Simulation summary

| Compound | System | Method | Remark | Result |
|---|---|---|---|---|
| polar o-phase (Pca21) ZrO2 (100) film with 6 layers of metal ions and vacuum on both sides | polar axis [001], H2O-covered surfaces (4 H2O/26 Å² each) | HSE06 on r²SCAN+rVV10 geometries | not checked against measurements | energy with respect to the bulk monoclinic (P21/c) phase and isolated H2O at 0 K -120.3 meV per cation; bulk energy difference ΔE, parent phase minus monoclinic (P21/c) phase 62.7 meV per cation |
| free-standing (011) slab of monoclinic (P21/c) Hf0.5Zr0.5O2 with 8 cation layers | Hf planes alternating with Zr planes, H2O coverage: 1 per 38 Å² cell on each face | one-shot HSE06 on r²SCAN+rVV10 orbitals and geometries | not checked against measurements | energy with respect to the bulk monoclinic (P21/c) phase and isolated H2O at 0 K 185.3 meV per cation |
| free-standing (010) slab of monoclinic (P21/c) HfO2 with 6 cation layers | after adsorption of 2 H2O per 26 Å² on each of the two surfaces | LDA on r²SCAN+rVV10 geometries | not checked against measurements | energy with respect to the bulk monoclinic (P21/c) phase and isolated H2O at 0 K -153.1 meV per cation |